Simulation summary

## Al4 Cu1 Pd2 (P4/mmm, tetragonal), Ga_Al, 1 out of 16
PET-OMAD-S (machine-learned potential) results
substitution energy E_sub: 0.34 eV

## As3 Ba2 Pd3 (Immm, orthorhombic), Sr_Ba (next to 8 As and 6 Pd), 1 out of 8
DFT (r2SCAN) results
substitution energy E_sub: 0.00 eV

## Au1 Mg7 (Fm-3m, cubic), Ca_Mg (next to 12 Mg), 1 out of 56
vdW-DF-cx results
remark: doubtful: it includes the strain energy of another functional's geometry
substitution energy E_sub: 0.41 eV

## Mn1 O3 Zn2 (Cc, monoclinic), Se_O (site 1 of 3), 1 out of 18
WC results
remark: doubtful: it includes the strain energy of another functional's geometry
substitution energy E_sub: 2.79 eV

## CdHg3STe3 (Pmm2), Ga substituting for Cd, 1 in 4
PET-OMat-S (machine-learned potential) results
substitution energy E_sub: 0.21 eV

## Ga1 N1 Ti2 (P63/mmc, hexagonal), Co_Ga, 1 out of 8
DFT-PBEsol results
substitution energy E_sub: 1.54 eV

## K1 Sb2 Se4 (P-1, triclinic), Br_Se (site 1 of 4), 1 out of 16
DFT-PBEsol results
substitution energy E_sub: -0.14 eV

## HfTiTe4 (Imma), In substituting for Hf, 1 in 4
vdW-DF3-opt2 results
remark: doubtful: it includes the strain energy of another functional's geometry
substitution energy E_sub: 2.18 eV

## In2 Zn1 Zr3 (P4/mmm, tetragonal), Ag_In, 1 out of 18
PET-OMat-S (machine-learned potential) results
substitution energy E_sub: 0.40 eV

## ordered Mg0.25Cd0.75S (P-4m2, tetragonal), Cl_S (next to 2 Cd and 2 Mg), 1 out of 16
DFT (r2SCAN) results
substitution energy E_sub: 0.85 eV

## C4 Nb1 Ta4 (I4/m, tetragonal), N_C, 1 out of 16
MACE-MPA-0 (machine-learned potential) results
substitution energy E_sub: -0.66 eV

## Ca2 Pt9 Sr1 (C2/m, monoclinic), Mg_Ca, 1 out of 6
BEEF-vdW results
remark: doubtful: it includes the strain energy of another functional's geometry
substitution energy E_sub: 1.26 eV

## Cd5S3Se2 (C2), Ag substituting for Cd (site 1 of 3), 1 in 15
PET-OMat-S+D3(BJ) (machine-learned potential) results
substitution energy E_sub: 1.58 eV

## Cu2Sb-type MnAlGe (P4/nmm), Sb substituting for Al, 1 in 8
r2SCAN+rVV10 results
substitution energy E_sub: 1.67 eV

## Si3 Y5 (P63/mcm, hexagonal), Sb_Si, 1 out of 12
r2SCAN-L results
remark: doubtful: it includes the strain energy of another functional's geometry
substitution energy E_sub: -0.74 eV

## S4 Se2 Zr3 (P-3m1, trigonal), Te_Se, 1 out of 14
rVV10 results
substitution energy E_sub: 0.80 eV